DFT results

Q: What does DFT (r2SCAN) give for Sc2Ni3Ge (P63/mmc, #194)?
A: The real part of the dielectric function at 633 nm is -1.0 and the imaginary part of the dielectric constant at a wavelength of 633 nm is 22.

Q: What does r2SCAN+rVV10 give for CaLaY2Te4 (P2/m, #10)?
A: The density of states at the Fermi level with spin-orbit coupling is 0.51 per eV per atom.

Task: estimate the DFT (r2SCAN) result for Sc3Ni4Sn4 (Immm, #71).
Answer: density of states at the Fermi energy 0.57 per eV per atom

Q: What does DFT (r2SCAN) give for Tb4Ni11In20 (C2/m, #12)?
A: The ΔEf is -0.36 eV/atom.

Q: What does r2SCAN+rVV10 give for C10H14B2Cl4CuN2O4 (P-1, #2)?
A: The energy above the ground-state hull is 187 meV/atom, the atomization energy per atom is 4.71 eV/atom and the volumetric mass density is 1.93 g/cc.

Task: estimate the DFT (r2SCAN) result for Zr5Al3N (P63/mcm).
Answer: interband contribution to ε2 at 3 eV 13 and interband contribution to ε2 at 5 eV 7.5

Task: estimate the r2SCAN+rVV10 result for Rb2CuTaS4 (Fddd).
Answer: elastic shear modulus 10.9 GPa, modulus of elasticity in tension 28.4 GPa, ν 0.30, volumetric mass density 4.11 g/cc, bulk modulus B 21.1 GPa and universal anisotropic index 2.7

Q: What does r2SCAN+rVV10 give for Pd2PtSe6 (C2/m, #12)?
A: The elastic shear modulus is 17.3 GPa, the modulus of elasticity in tension is 44.9 GPa, the ν is 0.30, the volumetric mass density is 7.29 g/cc, the bulk modulus B is 25.8 GPa and the universal anisotropic index is 6.3.